{"compound": "bare W(110)", "system": "reaction MoCl5 → MoCl4* + Cl* at a full inhibitor layer of 3-hexyne (bound by hexyne → C6H9* + ½ H2; 3.4 per nm²), 1.48 nm² cell, gas at 10 Pa", "method": "transition-state theory on rev-vdW-DF2//r2SCAN+rVV10", "remark": "not checked against measurements; each molecule is taken to wait as the bound ion; from a constrained structure, not a true saddle; the adsorbed precursor is ionized, so this holds only at about one per cell; the inhibitors move aside, over an unknown barrier; the product can fall back, so it assumes a further step that takes 1 s; the top may be a constrained point on the way into the layer; with estimated vibrations", "log10 of the net turnover frequency in s⁻¹ at 250 °C, neglecting competing reactions": -14.8, "log10 of the net turnover frequency in s⁻¹ at 400 °C, neglecting competing reactions": -14.6, "log10 of the net turnover frequency in s⁻¹ at 550 °C, neglecting competing reactions": -14.5}
{"compound": "non-crystalline Ta2O5 with 4.7 surface OH groups per square nanometer", "system": "reaction O-[C5H13O2Si]* + Hf(NMe2)4 → O-Hf(NMe2)3* + [C5H13O2Si]NMe2 (Hf(NMe2)4 = tetrakis(dimethylamido)hafnium) at a full inhibitor layer of trimethoxy(propyl)silane (bound by Si(nPr)(OMe)3 + H* → SiC5H13O2* + CH4O; 1.6 per nm²), at a gas pressure of 10 Pa, in a 1.27 nm² simulation cell", "method": "transition-state theory on optB88-vdW//r2SCAN+rVV10", "remark": "not checked against measurements; an unconfirmed saddle; one patch of a glass that a learned potential made; other bonds change too; the separated products may be too high; the slab has a lower form; with estimated vibrations", "log10 of the net turnover frequency in s⁻¹ at 150 °C, neglecting competing reactions": -17.9, "log10 of the net turnover frequency in s⁻¹ at 250 °C, neglecting competing reactions": -15.8, "log10 of the net turnover frequency in s⁻¹ at 350 °C, neglecting competing reactions": -14.3}
{"compound": "non-crystalline Al2O3 with 7.2 surface OH groups per square nanometer", "system": "reaction C3H9OSi* + H* → C3H10OSi at a full inhibitor layer of (dimethylamino)trimethylsilane (bound by SiMe3(NMe2) + H* → SiC3H9* + C2H7N; 2.7 per nm²), 1.11 nm² supercell", "method": "transition-state theory on ωB97M-V//r2SCAN+rVV10", "remark": "r2SCAN+rVV10 missed its lab check on layers' densities and losses; one patch of a glass that a learned potential made; the slab has a lower form", "log10 of the net turnover frequency in s⁻¹ at 150 °C, neglecting competing reactions": 0.2, "log10 of the net turnover frequency in s⁻¹ at 250 °C, neglecting competing reactions": 3.8, "log10 of the net turnover frequency in s⁻¹ at 350 °C, neglecting competing reactions": 6.3, "log10 of the net turnover frequency in s⁻¹ at 450 °C, neglecting competing reactions": 8.0}
{"compound": "non-crystalline SiO2 with 4.1 surface OH groups per square nanometer", "system": "reaction O-H* + Si(nPr)Cl3 → O-Si(nPr)Cl2* + HCl (Si(nPr)Cl3 = trichloro(propyl)silane), at a gas pressure of 10 Pa, in a 1.45 nm² simulation cell", "method": "transition-state theory on optB88-vdW//r2SCAN+rVV10", "remark": "r2SCAN+rVV10 missed its lab check on sticking probabilities; one patch of a glass that a learned potential made; the slab has a lower form", "log10 of the net turnover frequency in s⁻¹ at 150 °C, neglecting competing reactions": -7.6, "log10 of the net turnover frequency in s⁻¹ at 250 °C, neglecting competing reactions": -6.6, "log10 of the net turnover frequency in s⁻¹ at 350 °C, neglecting competing reactions": -5.9, "log10 of the net turnover frequency in s⁻¹ at 450 °C, neglecting competing reactions": -5.3}
{"compound": "wurtzite CoO(0001) with 5.7 bridging OH per nm² (a model of cobalt's native oxide)", "system": "reaction O-H* + HfCp(OMe)3 → O-Hf(OMe)3* + CpH (HfCp(OMe)3 = (cyclopentadienyl)trimethoxohafnium), 1.40 nm² cell, gas at 10 Pa", "method": "transition-state theory on rev-vdW-DF2//r2SCAN+rVV10", "remark": "this method missed its lab check on sticking probabilities; includes a rearrangement of the surface; other bonds change too; this method nearly closes the oxide's gap; with estimated vibrations", "log10 of the net turnover frequency in s⁻¹ at 150 °C, neglecting competing reactions": 4.1, "log10 of the net turnover frequency in s⁻¹ at 250 °C, neglecting competing reactions": 4.1, "log10 of the net turnover frequency in s⁻¹ at 350 °C, neglecting competing reactions": 4.0, "log10 of the net turnover frequency in s⁻¹ at 450 °C, neglecting competing reactions": 3.3}
{"compound": "H-terminated Si(100)-(2×1), one H per surface dimer atom", "system": "reaction Si-H* + MoOF4 → Si-(MoOF4·H)*, at a gas pressure of 10 Pa, in a 1.18 nm² simulation cell", "method": "transition-state theory on optB88-vdW//r2SCAN+rVV10", "remark": "r2SCAN+rVV10 missed its lab check on sticking probabilities; an electron probably moves on adsorption; the product can fall back, so it assumes a further step that takes 1 s; with estimated vibrations", "log10 of the net turnover frequency in s⁻¹ at 150 °C, neglecting competing reactions": -11.7, "log10 of the net turnover frequency in s⁻¹ at 250 °C, neglecting competing reactions": -11.9, "log10 of the net turnover frequency in s⁻¹ at 350 °C, neglecting competing reactions": -12.0, "log10 of the net turnover frequency in s⁻¹ at 450 °C, neglecting competing reactions": -12.1}
{"compound": "bare TiN(100) surface", "system": "reaction [C2H3O2]* + Mo(NtBu)2(NMe2)2 → NMe2* + [C2H3O2]Mo(NtBu)2(NMe2)* (Mo(NtBu)2(NMe2)2 = bis(tert-butylimido)bis(dimethylamido)molybdenum) at a full inhibitor layer of acetic acid (bound by AcOH → C2H3O2* + ½ H2; 5.6 per nm²), at a gas pressure of 10 Pa, in a 1.78 nm² simulation cell", "method": "transition-state theory on rev-vdW-DF2//r2SCAN+rVV10", "remark": "not checked against measurements; from a constrained structure, not a true saddle; its electronic state is in doubt; the final products' energy is unknown; with estimated vibrations", "log10 of the net turnover frequency in s⁻¹ at 150 °C, neglecting competing reactions": -51.9, "log10 of the net turnover frequency in s⁻¹ at 250 °C, neglecting competing reactions": -43.4, "log10 of the net turnover frequency in s⁻¹ at 350 °C, neglecting competing reactions": -37.5}
{"compound": "a-Si3N4 surface bearing 4.3 NH2 groups and 4.3 NH groups per nm²", "system": "reaction N-H* + HfCl4 → N-HfCl3* + HCl at a full inhibitor layer of 2,2,6,6-tetramethyl-3,5-heptanedione (enol) (bound by Hthd + NH2* → C11H19O2* + NH3; 1.7 per nm²), less one molecule per cell,, at a gas pressure of 10 Pa, in a 1.16 nm² simulation cell", "method": "transition-state theory on ωB97M-V//r2SCAN+rVV10", "remark": "not checked against measurements; its edge-sharing tetrahedra may be unusually reactive; one patch of a glass that a learned potential made; the reference layer relaxed to a lower form; the slab has a lower form; with estimated vibrations", "log10 of the net turnover frequency in s⁻¹ at 150 °C, neglecting competing reactions": -2.0, "log10 of the net turnover frequency in s⁻¹ at 250 °C, neglecting competing reactions": 0.9, "log10 of the net turnover frequency in s⁻¹ at 350 °C, neglecting competing reactions": 2.8}
{"compound": "bare Mo(110)", "system": "reaction Mo(CO)6 → Mo(CO)5* + CO* at a full inhibitor layer of trimethoxy(propyl)silane (bound by Si(nPr)(OMe)3 → SiC5H13O2* + CH2O* + ½ H2; 2.0 per nm²), less one molecule per cell,, 1.54 nm² cell, gas at 10 Pa", "method": "transition-state theory on r2SCAN+rVV10", "remark": "not checked against measurements; from a constrained structure, not a true saddle; the inhibitors move aside, over an unknown barrier; with estimated vibrations", "log10 of the net turnover frequency in s⁻¹ at 150 °C, neglecting competing reactions": 4.2, "log10 of the net turnover frequency in s⁻¹ at 250 °C, neglecting competing reactions": 4.1, "log10 of the net turnover frequency in s⁻¹ at 350 °C, neglecting competing reactions": 4.1}
{"compound": "pristine Ru(0001)", "system": "reaction MoCp2H2 → MoH(C5H5)2* + H* (MoCp2H2 = bis(cyclopentadienyl)dihydridomolybdenum), at a gas pressure of 10 Pa, in a 1.01 nm² simulation cell", "method": "transition-state theory on rev-vdW-DF2//r2SCAN+rVV10", "remark": "this method missed its lab check on sticking probabilities; a higher saddle may lie on the way; a lower path may exist; a structure isn't fully relaxed; assumes that the H is carried off; crowded by its periodic images; the adsorbed molecule has a nearly broken bond; with estimated vibrations", "log10 of the net turnover frequency in s⁻¹ at 150 °C, neglecting competing reactions": -5.6, "log10 of the net turnover frequency in s⁻¹ at 250 °C, neglecting competing reactions": -2.0, "log10 of the net turnover frequency in s⁻¹ at 350 °C, neglecting competing reactions": 0.4, "log10 of the net turnover frequency in s⁻¹ at 450 °C, neglecting competing reactions": 2.2}
{"compound": "pristine Cu(111)", "system": "reaction Ru(dmbd)(CO)3 → Ru(dmbd)(CO)2* + CO* (Ru(dmbd)(CO)3 = tricarbonyl(2,3-dimethylbutadiene)ruthenium) at a full inhibitor layer of 3-hexyne (bound by hexyne → C6H9* + ½ H2; 2.7 per nm²), less one molecule per cell,, at a gas pressure of 10 Pa, in a 1.48 nm² simulation cell", "method": "transition-state theory on optB88-vdW//r2SCAN+rVV10", "remark": "not checked against measurements; from a constrained structure, not a true saddle; the inhibitors move aside, over an unknown barrier; the product can fall back, so it assumes a further step that takes 1 s; the top may be a constrained point on the way into the layer; with estimated vibrations", "log10 of the net turnover frequency in s⁻¹ at 150 °C, neglecting competing reactions": -13.7, "log10 of the net turnover frequency in s⁻¹ at 250 °C, neglecting competing reactions": -14.2, "log10 of the net turnover frequency in s⁻¹ at 350 °C, neglecting competing reactions": -14.6}
{"compound": "amorphous WO3 with 4.1 OH per nm² (a model of tungsten's native oxide)", "system": "reaction MoCl5 → MoCl4* + Cl*, 1.46 nm² cell, gas at 10 Pa", "method": "transition-state theory on optB88-vdW//r2SCAN+rVV10", "remark": "r2SCAN+rVV10 missed its lab check on sticking probabilities; one patch of a glass that a learned potential made; the product can fall back, so it assumes a further step that takes 1 s; the saddle may be that of another motion; with estimated vibrations", "log10 of the net turnover frequency in s⁻¹ at 150 °C, neglecting competing reactions": -3.1, "log10 of the net turnover frequency in s⁻¹ at 250 °C, neglecting competing reactions": -3.5, "log10 of the net turnover frequency in s⁻¹ at 350 °C, neglecting competing reactions": -5.1, "log10 of the net turnover frequency in s⁻¹ at 450 °C, neglecting competing reactions": -6.3}
{"compound": "non-crystalline TiO2 with 4.1 surface OH groups per square nanometer", "system": "reaction O-[C6H11]* + HfCl4 → O-HfCl3* + [C6H11]Cl at a full inhibitor layer of 3-hexyne (bound by hexyne + H* → C6H11*; 2.7 per nm²), at a gas pressure of 10 Pa, in a 1.46 nm² simulation cell", "method": "transition-state theory on optB88-vdW//r2SCAN+rVV10", "remark": "not checked against measurements; an unconfirmed saddle; one patch of a glass that a learned potential made; with estimated vibrations", "log10 of the net turnover frequency in s⁻¹ at 150 °C, neglecting competing reactions": -10.9, "log10 of the net turnover frequency in s⁻¹ at 250 °C, neglecting competing reactions": -6.3, "log10 of the net turnover frequency in s⁻¹ at 350 °C, neglecting competing reactions": -3.2}
{"compound": "bare a-HfO2", "system": "reaction [C4H9S]* + MoO2Cl2 → Cl* + [C4H9S]MoO2Cl at a full inhibitor layer of butanethiol (bound by BuSH → C4H9S* + H*; 0.8 per nm²), at a gas pressure of 10 Pa, in a 1.19 nm² simulation cell", "method": "transition-state theory on HSE06-D3(BJ)//r2SCAN+rVV10", "remark": "not checked against measurements; an unconfirmed saddle; in the adsorbed product the ligand only bridges to the surface; one patch of a glass that a learned potential made; with estimated vibrations", "log10 of the net turnover frequency in s⁻¹ at 250 °C, neglecting competing reactions": -2.7, "log10 of the net turnover frequency in s⁻¹ at 400 °C, neglecting competing reactions": 2.1, "log10 of the net turnover frequency in s⁻¹ at 550 °C, neglecting competing reactions": 3.9}
{"compound": "non-crystalline InGaZnO4 with 6.9 surface OH groups per square nanometer", "system": "reaction O-H* + HfCl4 → O-HfCl3* + HCl at a full inhibitor layer of butanethiol (bound by BuSH + OH* → C4H9S* + H2O; 5.2 per nm²), at a gas pressure of 10 Pa, in a 1.16 nm² simulation cell", "method": "transition-state theory on rev-vdW-DF2//r2SCAN+rVV10", "remark": "not checked against measurements; a higher saddle may lie on the way; from a constrained structure, not a true saddle; one patch of a glass that a learned potential made; the slab has a lower form; the true top may be higher; with estimated vibrations", "log10 of the net turnover frequency in s⁻¹ at 150 °C, neglecting competing reactions": -11.6, "log10 of the net turnover frequency in s⁻¹ at 250 °C, neglecting competing reactions": -9.8, "log10 of the net turnover frequency in s⁻¹ at 350 °C, neglecting competing reactions": -8.5}
{"compound": "H-terminated Ge(100)-(2×1), one H per surface dimer atom", "system": "reaction Ge-H* + SiH3Cl → Ge-Cl* + SiH4, at a gas pressure of 10 Pa, in a 1.28 nm² simulation cell", "method": "transition-state theory on rev-vdW-DF2//r2SCAN+rVV10", "remark": "this method missed its lab check on sticking probabilities; a lower path may exist", "log10 of the net turnover frequency in s⁻¹ at 150 °C, neglecting competing reactions": -12.9, "log10 of the net turnover frequency in s⁻¹ at 250 °C, neglecting competing reactions": -10.1, "log10 of the net turnover frequency in s⁻¹ at 350 °C, neglecting competing reactions": -8.2, "log10 of the net turnover frequency in s⁻¹ at 450 °C, neglecting competing reactions": -6.8}